ScY5Sb6 (space group C2/m), -0.75% biaxial strain in the (001) plane by r²SCAN => electronic density of states near the Fermi level (within about 0.4 eV) 0.129 states/eV per atom, energy difference ΔE with respect to the unstrained lattice 1.128 meV per atom, average in-plane stress (σ_xx + σ_yy)/2 (tensile > 0) -0.816 GPa
TiSnPtSe6 (space group R3), on the lattice of TiSnPtS6 by r²SCAN => calculated band gap E_g 0.19 eV